DFT results

When cubic calcium indium nitride Ca$_3$InN in Pm$\bar{3}$m, no. 221 is calculated with r2SCAN meta-GGA, the electrical resistivity of a square nanowire 8 nm wide at 300 K (r2SCAN, with any SOC correction) is 31.4 uOhm cm, the Drude relaxation time at 300 K (r2SCAN, with any spin-orbit correction) is 12.3 fs, the phonon contribution to the resistivity at 77 K from Ziman's formula with the r2SCAN functional and any spin-orbit coupling (SOC) correction is 4.98 uOhm cm, the unscreened plasma frequency (r2SCAN, spin-orbit corrected where applicable) is 3.81 eV, the temperature coefficient of the phonon-limited resistivity at 300 K is 0.359 % per K and the ratio of worst-direction to best-direction resistivity in r2SCAN, after any SOC correction is 1.00.